TiVCu (Cmmm), on the lattice of HfTiCu by DFT-PBEsol → mean nearest-neighbour distance 2.735 Å, mean V-site bond distance (CN = 12) 2.875 Å
tetragonal Ti2Ni4CdGa (P4/mmm), in the Ti2Ni4InGa lattice by DFT (r2SCAN) → mean nearest-neighbour distance 2.560 Å, mean Cd-site bond distance (CN = 14) 2.816 Å
tetragonal AuCd2GaS4 (I-42m), in the AgCd2GaS4 lattice by hybrid DFT (HSE06) → mean nearest-neighbour distance 2.396 Å, mean Au-site bond distance (CN = 4) 2.563 Å
rhombohedral NaScTi2O6 (R3), in the NaScPb2O6 lattice by DFT-PBEsol → mean nearest-neighbour distance 1.937 Å, mean Ti-site bond distance (CN = 6) 2.148 Å
cubic CdSe (I-43m), in the HgSe lattice by DFT (r2SCAN) → mean nearest-neighbour distance 2.601 Å, mean Cd-site bond distance (CN = 4) 2.698 Å
rhombohedral Ga3B4N4P3 (R3m), in the Al3B4N4P3 lattice by r2SCAN+rVV10 → mean nearest-neighbour distance 1.797 Å, average distance from the Ga site to its first coordination shell 1.890 Å
Ni3AlZn2Ga (C2/m), -2.4% biaxial strain in the (010) plane, other dimensions held by DFT (r2SCAN) → mean nearest-neighbour distance 2.399 Å, shortest Zn–X distance (X in the first shell) 2.397 Å, maximum first-shell bond length around zinc 2.428 Å
trigonal ordered HfPtS1.5Se2.5 (P3m1), +2% uniaxial deformation along [1-100], cell otherwise fixed by HSE06+D3 → mean nearest-neighbour distance 2.520 Å, shortest S–X distance (X in the first shell) 2.418 Å, maximum first-shell bond length around sulfur 2.546 Å
trigonal ZrV5C4 (P3m1), in the ZrTi5C4 lattice by DFT (r2SCAN) → mean nearest-neighbour distance 2.080 Å, average distance from the V site to its first coordination shell 2.115 Å
ordered HfSe0.75Te1.25, 2D form, -0.75% in-plane biaxial strain by DFT (r2SCAN) → mean nearest-neighbour distance 2.751 Å, thickness t measured between outermost atomic centres 3.670 Å, shortest Se–X distance (X in the first shell) 2.656 Å, maximum first-shell bond length around selenium 2.668 Å
Ni2CuIn2 (P-3m1), +3% biaxial strain in the (0001) plane, other dimensions held by DFT (r2SCAN) → mean nearest-neighbour distance 2.550 Å, shortest Cu–X distance (X in the first shell) 2.582 Å, maximum first-shell bond length around copper 2.582 Å
tetragonal Zr4PtCu (I422), +2% biaxial strain parallel to (100), zero out-of-plane strain by DFT (r2SCAN) → mean nearest-neighbour distance 2.803 Å, shortest Cu–X distance (X in the first shell) 2.695 Å, maximum first-shell bond length around copper 2.886 Å
monoclinic SiSe (Cm), in the SiTe lattice by rVV10 → mean nearest-neighbour distance 2.363 Å, mean Se-site bond distance (CN = 2) 2.363 Å
orthorhombic Nb2VNi (Ama2), +1.6% uniaxial deformation along [010], cell otherwise fixed by DFT (r2SCAN) → mean nearest-neighbour distance 2.531 Å, shortest V–X distance (X in the first shell) 2.459 Å, maximum first-shell bond length around vanadium 3.081 Å
cubic MnCu4In (F-43m), noncollinear tetrahedral spin configuration by DFT-PBEsol → mean nearest-neighbour distance 2.559 Å
hexagonal HfSSe (P63mc), +1.5% uniaxial deformation along [1-100], cell otherwise fixed by r2SCAN+rVV10 → mean nearest-neighbour distance 2.583 Å, shortest Se–X distance (X in the first shell) 2.668 Å, maximum first-shell bond length around selenium 2.682 Å
Ca2Co2CuO5 (Amm2), +2% biaxial strain in the (001) plane, other dimensions held by DFT (r2SCAN) → mean nearest-neighbour distance 2.037 Å, shortest Cu–X distance (X in the first shell) 1.944 Å, maximum first-shell bond length around copper 1.963 Å
ScGaN2 (P-3m1), on the lattice of InGaN2 by DFT (r2SCAN) → mean nearest-neighbour distance 2.220 Å, mean Sc-site bond distance (CN = 6) 2.259 Å
monoclinic KAsH4 (C2), in the RbAsH4 lattice by DFT-PBEsol → mean nearest-neighbour distance 1.849 Å, mean K-site bond distance (CN = 6) 2.823 Å
wurtzite BP, shear strain of +6.75% between the [1-100] and [11-20] directions by hybrid DFT (HSE06) → mean nearest-neighbour distance 1.923 Å, shortest P–X distance (X in the first shell) 1.923 Å, maximum first-shell bond length around phosphorus 1.983 Å
orthorhombic RhPtCuAl3 (Pmm2), in the NiPtCuAl3 lattice by DFT (r2SCAN) → mean nearest-neighbour distance 2.460 Å, mean Rh-site bond distance (CN = 10) 2.748 Å
WMn2Al (P4/mmm), on the lattice of WMn2In by DFT-PBEsol → mean nearest-neighbour distance 2.606 Å, mean Al-site bond distance (CN = 14) 2.831 Å
Hf2V6SiGe3 (C2), on the lattice of Hf2Ta6SiGe3 by DFT (r2SCAN) → mean nearest-neighbour distance 2.586 Å, mean V-site bond distance (CN = 15) 3.085 Å
tetragonal HfMoN2 (P4/mmm), in the TiMoN2 lattice by DFT-PBEsol → mean nearest-neighbour distance 2.122 Å, mean Hf-site bond distance (CN = 6) 2.125 Å
MnFe4Pt3Pd4 (Pmmm), +1.5% shear strain between [100] and [010] by DFT-PBEsol (remark: not the ground state) → mean nearest-neighbour distance 2.639 Å, shortest Pd–X distance (X in the first shell) 2.611 Å, maximum first-shell bond length around palladium 2.767 Å
trigonal TiMnTe4 (P-3m1), +3% biaxial strain parallel to (0001), zero out-of-plane strain by rev-vdW-DF2 → mean nearest-neighbour distance 2.741 Å, shortest Ti–X distance (X in the first shell) 2.796 Å, maximum first-shell bond length around titanium 2.796 Å
monoclinic MnBPb (P21/m), +−+− spin arrangement by DFT-PBEsol → mean nearest-neighbour distance 2.197 Å
Ru2Nb2C3 (C2/m), on the lattice of Cr2Nb2C3 by DFT (r2SCAN) → mean nearest-neighbour distance 2.033 Å, mean Ru-site bond distance (CN = 4) 2.002 Å
RbGeBi (P63mc), +3.6% shear strain between [1-100] and [0001] by DFT (r2SCAN) → mean nearest-neighbour distance 3.059 Å, shortest Rb–X distance (X in the first shell) 3.509 Å, maximum first-shell bond length around rubidium 4.314 Å
SnS2, 2D form by DFT-PBEsol → mean nearest-neighbour distance 2.568 Å, thickness t measured between outermost atomic centres 2.949 Å, a 3.641 Å, mean Sn-site bond distance (CN = 6) 2.568 Å
VNiSi3 (P2/m), on the lattice of HfNiSi3 by DFT-PBEsol → mean nearest-neighbour distance 2.275 Å, mean V-site bond distance (CN = 14) 2.944 Å
CsNbCl3 (P63/mmc), on the lattice of CsVCl3 by DFT (r2SCAN) → mean nearest-neighbour distance 2.804 Å, mean Nb-site bond distance (CN = 6) 2.598 Å